Simulation summary

formula, symmetry, method, remark, energy relative to the composition-weighted average of Ti2WCo3Ge3 and Ti2WCo3Al3 in their Amm2 forms [meV per atom]
Ti2WCo3Al2Ge, #6, HSE06, doubtful: it includes the strain energy of another functional's geometry, 23.26